Calculated properties

compound & symmetry & case & method & result \\
\hline
Sr$_2$GaTaO$_6$ & I4/m, no. 87 & carriers: electrons & HSE06 & electron mass in HSE06 without spin-orbit coupling, in the lightest direction 1.00 mₑ; electron mass in HSE06 without spin-orbit coupling, in the heaviest direction 1.75 mₑ; assured density-of-states mass of the electrons in HSE06 without spin-orbit coupling 2.82 mₑ; complexity factor of the electrons in HSE06 without spin-orbit coupling 2.9; assured complexity factor of the electrons in HSE06 without spin-orbit coupling 2.9; least vertical distance from the electrons' band to the next, near its edge, in HSE06 without spin-orbit coupling 0.00 eV \\
Y$_3$VO$_6$ & Ibca, no. 73 & - & r2SCAN & density 5.00 g/cm³; energy above competing phases 100 meV/atom; cohesive energy 6.89 eV/atom \\
BaBe3O4 & P-62c & - & r2SCAN & bulk modulus 144 GPa \\
Li2Cu3 & P-1 & - & r2SCAN, for the best-conducting or the mean polarisation & energy of the lowest plasmon for the best-conducting or the mean polarisation 8.46 eV \\
Sc$_3$ZrN$_3$ & C2/m, no. 12 & - & r2SCAN & bulk modulus 167 GPa \\
Zr$_5$As$_2$Te$_4$ & R-3m, no. 166 & - & the Boltzmann equation for a metal (on r2SCAN's electron-phonon coupling, with PBEsol's spin-orbit correction) & mean free path of electrons at 300 K in r2SCAN, with any correction for spin-orbit coupling 4.6 nm; phonon-limited resistivity at 300 K in r2SCAN, with any correction for spin-orbit coupling 136.09 μΩ cm; resistivity at 300 K of a square wire 8 nm wide in r2SCAN, with any correction for spin-orbit coupling 129.5 μΩ cm; Drude lifetime of the electrons at 300 K in r2SCAN, with any correction for spin-orbit coupling 9.7 fs; ratio of the highest to the lowest resistivity by direction 7.50; phonon-limited resistivity at 300 K along the best direction 96.77 μΩ cm \\
Ba$_2$IrO$_3$ & Immm, no. 71 & - & r2SCAN & volume 17.4 Å³/atom \\
BiMn$_2$O$_6$ & P-31m, no. 162 & - & r2SCAN & free path beyond which half of the heat is carried at 300 K by the Boltzmann equation in r2SCAN 36.3 nm; share of the heat-carrying phonons' scattering that is by four-phonon collisions at 300 K by the Boltzmann equation in r2SCAN 4.0 % \\